Calculated properties

Calculations on tetragonal Ra2Mg (I4/mmm) with PBEsol yield a logarithmic mean energy of the phonons that couple, with spin-orbit coupling of 7.1 meV and a product of λ and the phonons' mean square energy, with spin-orbit coupling of 35 meV².